Q: What does HISS give for monoclinic Al3 As4 Ga2 In1 Sb2 (space group Cm, No. 8) (+3% uniaxial strain along [100])?
A: The calculated band gap is 1.07 eV.

Q: What does AM05 give for trigonal Pb1 Si1 Sn1 (space group P-3m1, No. 164) (on the lattice of SnGeSi)?
A: The calculated band gap is 0.00 eV.

Q: What does DFT-HSE06 give for monoclinic Ge1 Mg2 Rh2 (space group C2/m, No. 12)?
A: The calculated band gap is 0.00 eV.

Q: What does HSE12s+SOC give for NiAgCu2 (space group P4mm)?
A: The calculated band gap is 0.00 eV.

Q: What does DD-RSH-CAM give for monoclinic Ag2 Ba2 La2 S5 Se1 (space group Cm, No. 8)?
A: The calculated band gap is 2.54 eV.

Task: estimate the DFT-PBEsol result for orthorhombic Cu2 Ge1 Pd3 (space group Cmmm, No. 65) (-3% uniaxial strain along [010], other dimensions held).
Answer: calculated band gap 0.00 eV

Task: estimate the DD-RSH-CAM result for monoclinic Ba1 Mn1 O1 S1 (space group P21/m, No. 11).
Answer: calculated band gap 3.37 eV

Task: estimate the TM result for Ta4N3 (space group I4/mmm) (+1.6% uniaxial strain along [001]).
Answer: calculated band gap 0.00 eV

Q: What does HISS give for Ta2NbCN2 (space group Cm)?
A: The calculated band gap is 0.00 eV.

Q: What does rev-vdW-DF2 give for Hf2MoN3 (space group Immm)?
A: The calculated band gap is 0.00 eV.

Q: What does PBEsol+DMFT give for orthorhombic B2 Fe1 Mn1 (space group Amm2, No. 38) (+1.5% biaxial strain in the (001) plane)?
A: The calculated band gap is 0.00 eV.

Task: estimate the DFT-r2SCAN result for tetragonal Nb1 Rh3 Ti2 (space group P4/mmm, No. 123).
Answer: calculated band gap 0.00 eV

Task: estimate the DFT-HSE06 result for monoclinic Al1 As4 Ga3 (space group Cm, No. 8).
Answer: calculated band gap 0.82 eV
As measured, Ga0.75Al0.25As (alloy, F-43m) has a band gap of 1.81 eV (film, 300 K, direct, reflectivity).

Task: estimate the PBE0 result for Be2Hg4TeSe5 (space group Cm) (-4.5% biaxial strain in the (001) plane).
Answer: calculated band gap 1.62 eV

Q: What does r2SCAN+SOC give for tetragonal Cu2 Ge1 La1 Si1 (space group I4mm, No. 107)?
A: The calculated band gap is 0.00 eV.

Q: What does DFT (LDA) give for CaGaAlSe2S2 (space group P21) (-0.8% biaxial strain in the (010) plane)?
A: The calculated band gap is 1.10 eV.

Q: What does HISS give for orthorhombic As2 Ga3 P1 (space group Imm2, No. 44) (on the lattice of In3PAs2)?
A: The calculated band gap is 0.19 eV.

Q: What does DFT (LDA) give for α-tantalum hemicarbide (-0.8% biaxial strain in the (11-20) plane)?
A: The calculated band gap is 0.00 eV.
Experiment gives unstrained Ta2C (P-3m1) a band gap of 0 eV (a metal, no gap).

Q: What does DD-RSH-CAM give for tetragonal K1 Li2 S4 Sb1 (space group I-42m, No. 121)?
A: The calculated band gap is 4.28 eV.

Task: estimate the DFT-HSE06 result for BeAg2TiS4 (space group I-42m).
Answer: calculated band gap 1.95 eV

Task: estimate the DFT-PBEsol result for rhombohedral Mn5 S1 Se3 Te1 (space group R3m, No. 160) (on the lattice of Zn5SSe3Te).
Answer: calculated band gap 0.00 eV

Q: What does DFT-HSE06 give for Li2TiF6 (space group P-31m)?
A: The calculated band gap is 6.88 eV.

Q: What does HSE12 give for tetragonal C6 V5 Zr1 (space group P4/mmm, No. 123)?
A: The calculated band gap is 0.00 eV.

Q: What does LAK give for rhombohedral Ge1 O6 Y2 Zn1 (space group R-3, No. 148)?
A: The calculated band gap is 4.77 eV.

Q: What does DFT-PBEsol give for Pd4CuAuSn4 (space group C2/m)?
A: The calculated band gap is 0.00 eV.

Q: What does evGW0@r2SCAN give for monoclinic Ag2 Cd1 S1 Sn1 Te3 (space group Cm, No. 8) (-3% uniaxial strain along [010])?
A: The calculated band gap is 0.53 eV.

Task: estimate the DFT-HSE06 result for hexagonal Au2 Ni3 Y1 (space group P6/mmm, No. 191).
Answer: calculated band gap 0.00 eV

Task: estimate the SOGGA result for rhombohedral In1 O6 Sn1 Sr1 Y1 (space group R3, No. 146).
Answer: calculated band gap 2.26 eV

Task: estimate the DFT-PBEsol result for Rb2LiBi (space group Cmcm).
Answer: calculated band gap 0.39 eV

Q: What does WC give for L12 TiPd3 (+2% biaxial strain in the (001) plane, other dimensions held)?
A: The calculated band gap is 0.00 eV.

Task: estimate the DD-RSH-CAM result for tetragonal F5 K2 P1 (space group I4mm, No. 107).
Answer: calculated band gap 9.56 eV

Task: estimate the r2SCAN+SOC result for rhombohedral Li7 O6 Ta1 (space group R3, No. 146) (-2.25% biaxial strain in the (11-20) plane, other dimensions held).
Answer: calculated band gap 5.01 eV